A free-standing 0.87 nm thick (111) film of TiSi2 (space group Fddd) (with a the shortest axis and c the longest, 14 atomic layers, both faces Si-terminated and cut 0.28 Å above the next Si layer, with 4.4 H atoms/nm² adsorbed in an ordered layer on the top face) was studied in r²SCAN, where its density of states at the Fermi level (per atom of the conductor) equals 0.379 states/(eV atom).
An isolated [001] nanowire with a diameter of 0.58 nm, made of Ru2Si (space group Pnma) (15-atom Ru10Si5 repeat unit) was studied in PBEsol on rescaled r2SCAN geometries (remark: partly reconstructed from the ideal cut; functionals differ widely on its moments), where its density of states at the Fermi level equals 0.979 states/(eV atom).
A freestanding (101) thin film (t = 0.45 nm) of Al3Hf (space group I4/mmm) (tI8 D0₂₂ lattice, 5-layer slab cut 0.90 Å above the next Al layer, Al termination top and bottom) was studied in PBEsol on rescaled r2SCAN geometries, where its density of states at the Fermi level equals 0.548 states/(eV atom).
A random distribution of silicon vacancies in LaSi2 (space group I4_1/amd) (9% of Si sites, equivalent to 6.2 per 100 total lattice sites) was studied in GGA-PBEsol (remark: from only one cell), where its density of states at the Fermi level equals 0.46 states/(eV atom).
A free-standing 0.47 nm diameter [100] nanowire of ScAl (space group Pm-3m) (3 atoms per repeat, as Al2Sc) was studied in PBEsol on rescaled r2SCAN geometries (remark: the relaxation wasn't fully converged), where its density of states at the Fermi level equals 1.21 states/(eV atom).
Randomly placed Si atoms on Co sites in Co2Si (space group Pnma) (6.2 per 100 lattice sites, or 9% of the Co sites, begun with parallel moments) was studied in r2SCAN on PBEsol geometries (remark: any ferromagnetism of this host is weak, and may not be real; this functional tends to overestimate metals' moments), where its density of states at the Fermi level equals 0.46 states/(eV atom).
A random distribution of Hf on the Ir sublattice of Ir (space group Fm-3m) (concentration of 12.0 per 100 host sites) was studied in GGA-PBEsol, where its density of states at the Fermi level equals 0.83 states/(eV atom).
A freestanding (010) thin film (t = 3.16 nm) of HfSi2 (space group Cmcm) (21-atomic-layer slab, Si-terminated on both sides, unrelaxed spacing of 2.10 Å to the subsurface Hf layer) was studied in PBEsol on rescaled r2SCAN geometries, where its density of states at the Fermi level equals 0.281 states/(eV atom).
amorphous Ru72Al18C10 (a-Ru72Al18C10) (from a melt-quench simulation) was studied in r2SCAN on PBEsol geometries (remark: some light atoms bonded to each other; a learned potential made the glass), where its density of states at the Fermi level equals 0.79 states/(eV atom).
Within GGA-PBEsol, a random distribution of Ag on the Ru sublattice of RuAl (space group Pm-3m) (6% of Ru sites, equivalent to 2.8 per 100 total lattice sites) is found to have a density of states at the Fermi level of 0.74 states/(eV atom).
Within r2SCAN on PBEsol geometries, a random distribution of Ag on the W sublattice of W (space group Im-3m) (concentration of 12.0 per 100 host sites) is found to have a density of states at the Fermi level of 0.49 states/(eV atom).
Atomic site-swapping disorder in PtAl2 (space group Fm-3m) (S_LRO = 0.74, versus 1 for the ordered crystal and 0 for random site occupancy) was studied in LDA on PBEsol geometries, where its density of states at the Fermi level equals 0.38 states/(eV atom) and its energy above the perfect crystal equals 0.208 eV/atom.
A free-standing 3.14 nm thick (001) film of IrSi (space group Pnma) (40 atomic layers, both faces Si-terminated and cut 0.89 Å above the next Ir layer) was studied in PBEsol + non-self-consistent spin-orbit coupling on rescaled r2SCAN geometries, where its density of states at the Fermi level equals 0.409 states/(eV atom).
Within LDA on PBEsol geometries, a random distribution of Ta on the Al sublattice of CuAl2 (space group I4/mcm) (4% of Al sites, equivalent to 2.9 per 100 total lattice sites) is found to have a density of states at the Fermi level of 0.34 states/(eV atom).
Within r2SCAN on PBEsol geometries, randomly placed Co atoms on Al sites in CoAl (space group Pm-3m) (2.8 per 100 lattice sites, or 6% of the Al sites, begun with parallel moments) (remark: this functional tends to overestimate metals' moments) is found to have a density of states at the Fermi level of 0.36 states/(eV atom).
A random distribution of Al on the Sc sublattice of Sc2Al (space group P6_3/mmc) (9% of Sc sites, equivalent to 5.9 per 100 total lattice sites) was studied in GGA-PBEsol, where its density of states at the Fermi level equals 1.0 states/(eV atom).